Calculated properties

Within HSE06, In3Al2As4Sb (R3m) is found to have a cell volume per atom of 27.4 Å³/atom.
Ba$_{4}$SbCl$_{5}$ (No. 71) was studied in PBEsol, where its calculated energy gap equals 1.18 eV.
Within PBEsol, CsK4Cl5 (Immm) (remark: without LO-TO splitting) is found to have an ω$_{max}$(Γ) of 176 1/cm.
Ir$_{2}$SrGe$_{2}$ (No. 139) was studied in LAK, where its density of states within about 0.2 eV of the Fermi energy equals 0.237 states/eV per atom.